Sn2H3CPO3Cl2(001) surface (P-1), terminated by Sn over Cl by r2SCAN+rVV10 -> mean tensile surface stress (τ_11 + τ_22)/2 0.0 N/m